Ba₃Te₂O₉ (space group P6₃/mmc, hexagonal), K atom occupying a Ba lattice site (K(Ba))
functional: the study of a defect (r2SCAN, against HSE06's band edges, with one trapped carrier's self-interaction removed)
mid-gap defect formation energy in the most favourable chemical-potential limit: 0.43 eV

barium cobalt oxide Ba₃Co₂O₇ (space group Ccce, orthorhombic)
functional: DFT-r2SCAN
E_form: -2.1 eV/atom